Relaxed structures from a DFT study of the aqueous cleavage of the Si-O bond of Si(OH)F2-OSiH3 (a cluster model of SiO2) by water; 1 further explicit water

They can include metastable forms and fragments. Learned potentials proposed many of the starting structures.

The reactants' complex (2 F, 8 H, 4 O and 2 Si atoms, singlet), relaxed in B3LYP-D4 in a continuum of water:
16
pbc="F F F"
O -1.443 0.434 1.65
Si -1.255 1.477 0.453
F -0.112 2.549 0.787
F -2.588 2.357 0.376
O -0.968 0.861 -0.99
Si -0.371 -0.234 -2.076
O 0.21 -1.577 1.779
O 1.998 -0.142 0.312
H -0.842 -0.376 1.726
H 0.905 0.274 -2.624
H -0.174 -1.541 -1.413
H -1.371 -0.361 -3.159
H -0.108 -2.335 1.266
H 0.939 -1.181 1.237
H 2.65 -0.623 -0.223
H 2.531 0.418 0.899

The products' complex (2 F, 8 H, 4 O and 2 Si atoms, singlet), relaxed in B3LYP-D4 in a continuum of water:
16
pbc="F F F"
O -2.345 0.222 -0.417
Si -1.803 -0.76 -1.564
F -1.76 0.054 -2.946
F -2.894 -1.894 -1.864
O 1.222 -0.355 0.457
Si 2.66 0.43 0.168
O -0.402 -1.491 -1.291
O -0.885 0.679 1.792
H -1.84 0.387 0.424
H 2.422 1.759 -0.448
H 3.412 -0.439 -0.764
H 3.416 0.608 1.432
H 0.263 -1.09 -0.661
H 0.541 0.065 1.044
H -1.161 0.209 2.595
H -0.844 1.617 2.043

An intermediate (2 F, 8 H, 4 O and 2 Si atoms, singlet), relaxed in B3LYP-D4 in a continuum of water:
16
pbc="F F F"
O -2.11 -0.047 1.57
Si -0.674 -0.488 0.886
F -0.499 -2.033 0.395
F 0.087 -0.804 2.355
O 0.465 0.564 0.356
Si 1.908 1.169 0.881
O -1.559 -0.149 -0.772
O -0.099 -0.432 -2.902
H -2.132 -0.115 2.536
H 2.41 2.07 -0.182
H 1.726 1.936 2.136
H 2.883 0.075 1.104
H -2.4 -0.614 -0.918
H -0.994 -0.265 -1.607
H 0.492 0.329 -3.018
H 0.495 -1.196 -2.821

An intermediate (2 F, 8 H, 4 O and 2 Si atoms, singlet), relaxed in B3LYP-D4 in a continuum of water:
16
pbc="F F F"
O -0.916 -0.89 1.751
Si -1.267 -0.812 0.137
F -2.629 -1.793 0.246
F -2.138 0.458 -0.397
O 0.254 0.32 0.07
Si 1.223 0.846 1.362
O 0.837 1.11 -2.282
O -0.523 -1.712 -1.031
H -1.519 -1.415 2.297
H 0.408 1.611 2.324
H 2.217 1.73 0.713
H 1.896 -0.304 1.993
H 1.591 0.621 -2.652
H 0.509 0.647 -0.872
H 1.105 2.043 -2.307
H -1.048 -2.461 -1.353

An intermediate (2 F, 8 H, 4 O and 2 Si atoms, singlet), relaxed in B3LYP-D4 in a continuum of water:
16
pbc="F F F"
O -0.387 -0.612 2.458
Si -0.438 0.397 1.135
F 1.141 0.915 1.464
F -2.011 -0.175 0.693
O 0.126 -0.213 -0.38
Si -0.76 -1.058 -1.544
O -0.975 1.97 1.207
O 2.498 0.208 -0.771
H -1.191 -1.134 2.587
H -1.291 -2.316 -0.984
H -1.834 -0.214 -2.105
H 0.241 -1.358 -2.594
H 2.635 0.758 -1.566
H -1.921 2.07 1.029
H 1.407 0.013 -0.63
H 2.762 0.749 0
